Computed values

Q: What does r²SCAN+rVV10 give for one HCl molecule on free-standing graphene with a six-atom hole (one ring) whose 6 rim atoms are replaced by O?
A: The ΔZPE at the permeation transition state relative to the gas phase is 0.072 eV.

Q: What does r²SCAN+rVV10 give for one He atom on free-standing monolayer 1H-MoS2 with two S vacancies, one in each face and as close as they can be (remark: bonds of the sheet break open)?
A: The ΔZPE at the permeation transition state relative to the gas phase is 0.101 eV.

Q: What does r²SCAN+rVV10 give for a single Kr atom on free-standing nanoporous graphene (one hexagon of six C atoms removed, 6 pore-edge atoms substituted by N)?
A: The ΔZPE at the permeation transition state relative to the gas phase is 0.020 eV.

Q: What does r²SCAN+rVV10 give for one Kr atom on free-standing monolayer h-BN with a ten-atom hole (two fused rings) whose 8 rim atoms each carry one H (the relaxed defect's two sides differ, and one is called the upper)?
A: The ΔZPE at the permeation transition state relative to the gas phase is 0.012 eV.

Task: estimate the r²SCAN+rVV10 result for a single CO₂ molecule on pristine unsupported hexagonal BL SiO₂.
Answer: ΔZPE at the permeation transition state relative to the gas phase 0.045 eV

Q: What does r²SCAN+rVV10 give for one Ar atom on free-standing graphene with a six-atom hole (one ring) whose 6 rim atoms each carry one H?
A: The ΔZPE at the permeation transition state relative to the gas phase is 0.032 eV.